Calculations on orthorhombic Cr1 Ta3 in Immm with r²SCAN yield a minimum tantalum–chromium bond distance d_min of 2.63 angstrom. Calculations on tetragonal Cu1 Ni4 Pt15 in P4/mmm with r²SCAN yield a minimum nickel–platinum bond distance d_min of 2.71 angstrom, a minimum platinum–copper bond distance d_min of 2.72 angstrom and a Pt–Pt nearest-neighbor distance of 2.72 angstrom. With r²SCAN, we obtain for Zr2Rh3Pt3 in Pmmm a minimum zirconium–rhodium bond distance d_min of 2.76 angstrom, a minimum rhodium–platinum bond distance d_min of 2.78 angstrom and a Pt–Pt nearest-neighbor distance of 2.80 angstrom. With r²SCAN, we obtain for orthorhombic PaCm₂O₆ in Immm a minimum protactinium–oxygen bond distance d_min of 2.27 angstrom and a shortest Cm–O bond length of 2.38 angstrom. With r²SCAN, we obtain for RhPd3 in I4/mmm a Pd–Pd nearest-neighbor distance of 2.74 angstrom and a minimum rhodium–palladium bond distance d_min of 2.74 angstrom. With r²SCAN, we obtain for rhombohedral Co4 Ga1 Mn2 Sn1 in R3̄m a minimum manganese–cobalt bond distance d_min of 2.42 angstrom, a minimum cobalt–gallium bond distance d_min of 2.46 angstrom and a minimum cobalt–tin bond distance d_min of 2.54 angstrom. With r²SCAN, we obtain for tetragonal Ca1 Ir1 Pt1 Si2 in I4̄m2 a minimum iridium–silicon bond distance d_min of 2.42 angstrom, a minimum platinum–silicon bond distance d_min of 2.42 angstrom and a minimum calcium–silicon bond distance d_min of 3.12 angstrom. With r²SCAN, we obtain for orthorhombic In1 N1 O1 Zn1 in Pca2₁ a minimum zinc–nitrogen bond distance d_min of 1.97 angstrom, a minimum zinc–oxygen bond distance d_min of 2.01 angstrom and a minimum indium–nitrogen bond distance d_min of 2.13 angstrom. With r²SCAN, we obtain for orthorhombic C2 Ce2 Re1 in Pnma a minimum rhenium–carbon bond distance d_min of 1.95 angstrom and a minimum cerium–carbon bond distance d_min of 2.58 angstrom. With r²SCAN, we obtain for TlLa2NpO8 in P2/m a minimum thallium–oxygen bond distance d_min of 1.99 angstrom, a minimum neptunium–oxygen bond distance d_min of 2.01 angstrom and a minimum lanthanum–oxygen bond distance d_min of 2.44 angstrom. Calculations on rhombohedral Ca1 P1 S1 Y1 in R3m with r²SCAN yield a minimum yttrium–phosphorus bond distance d_min of 2.77 angstrom, a minimum yttrium–sulfur bond distance d_min of 2.87 angstrom and a minimum calcium–phosphorus bond distance d_min of 2.88 angstrom. With r²SCAN+rVV10, we obtain for trigonal Cd1 Ce1 I6 in P3̄1m a minimum cadmium–iodine bond distance d_min of 3.00 angstrom and a minimum cerium–iodine bond distance d_min of 3.02 angstrom. Calculations on triclinic C₁₂H₁₄N₂O₂S₂ in P1̄ with r²SCAN+rVV10 yield a minimum hydrogen–nitrogen bond distance d_min of 1.02 angstrom, a minimum carbon–hydrogen bond distance d_min of 1.08 angstrom, a minimum carbon–oxygen bond distance d_min of 1.23 angstrom, a minimum carbon–nitrogen bond distance d_min of 1.33 angstrom, a C–C nearest-neighbor distance of 1.36 angstrom and a minimum carbon–sulfur bond distance d_min of 1.68 angstrom. With r²SCAN+rVV10, we obtain for spinel magnesium indium selenide a minimum magnesium–selenium bond distance d_min of 2.58 angstrom and a minimum indium–selenium bond distance d_min of 2.75 angstrom. With r²SCAN, we obtain for Ce2Ni3Si5 in Ibam a minimum nickel–silicon bond distance d_min of 2.32 angstrom and a minimum cerium–silicon bond distance d_min of 2.92 angstrom. With r²SCAN, we obtain for alpha-dicerium trisulfide in Pnma a minimum cerium–sulfur bond distance d_min of 2.84 angstrom. With r²SCAN, we obtain for cubic Fe1 Hf1 Ru1 Sc1 in F4̄3m a minimum hafnium–iron bond distance d_min of 2.75 angstrom, a minimum scandium–iron bond distance d_min of 2.75 angstrom and a minimum scandium–ruthenium bond distance d_min of 2.75 angstrom. With r²SCAN, we obtain for tetragonal Mg5 Y4 Zr1 in P4/mmm a minimum magnesium–zirconium bond distance d_min of 3.12 angstrom and a minimum yttrium–magnesium bond distance d_min of 3.27 angstrom. Calculations on tetragonal Cl1 Gd1 O4 Sb2 in P4/mmm with r²SCAN yield a minimum antimony–oxygen bond distance d_min of 2.16 angstrom, a minimum gadolinium–oxygen bond distance d_min of 2.38 angstrom and a minimum antimony–chlorine bond distance d_min of 3.32 angstrom. Calculations on monoclinic La4 Ni1 Sn2 in P2₁/m with r²SCAN yield a minimum lanthanum–nickel bond distance d_min of 2.54 angstrom, a minimum nickel–tin bond distance d_min of 2.57 angstrom and a minimum lanthanum–tin bond distance d_min of 3.32 angstrom. With r²SCAN+rVV10, we obtain for Ca2LaPaS6 in R3 a minimum protactinium–sulfur bond distance d_min of 2.65 angstrom, a minimum calcium–sulfur bond distance d_min of 2.77 angstrom and a minimum lanthanum–sulfur bond distance d_min of 2.82 angstrom. With r²SCAN+rVV10, we obtain for monoclinic Br6 In1 Rb1 Zn2 in C2/c a minimum zinc–bromine bond distance d_min of 2.38 angstrom, a minimum indium–bromine bond distance d_min of 3.05 angstrom and a minimum rubidium–bromine bond distance d_min of 3.41 angstrom. With r²SCAN, we obtain for Cu5Ge in R32 a Cu–Cu nearest-neighbor distance of 2.56 angstrom and a minimum copper–germanium bond distance d_min of 2.57 angstrom. Calculations on monoclinic B1 Zr2 in C2/m with r²SCAN yield a B–B nearest-neighbor distance of 1.89 angstrom and a minimum zirconium–boron bond distance d_min of 2.52 angstrom.